Computed values

Q: What does r2SCAN give for PdSrSbO$_6$ in P312, no. 149?
A: The site-averaged Pd spin moment (incl. induced contributions) is 1 μ_B.